Calculated properties

1. gallium on the silicon site near the interface of a-SiO$_2$ on a-InGaZnO$_4$, 1.3 Å from interface 1 in a-SiO$_2$, coordinated by 4 O: HISS (remark: one site in one model; a metastable level in HSE06; the same calculation in HSE06 missed its lab check) thermodynamic transition level ε(0/-1) relative to the valence band maximum of amorphous InGaZnO$_4$ 0.90 eV